Calculated properties

| formula | space group | system | functional | energy difference ΔE with respect to the unstrained lattice [meV atom⁻¹] | average in-plane stress (tensile positive) [GPa] |
|---|---|---|---|---|---|
| TaNb2WRu2 | P4mm | +0.75% biaxial strain in the (110) plane | SevenNet-l3i5 (machine-learned potential) | 1.353 | 1.706 |
| Al4HgNi | R-3m | -3% (0001) biaxial strain, out-of-plane dimension fixed | MACE-MPA-0 (machine-learned potential) | 21.13 | -6.875 |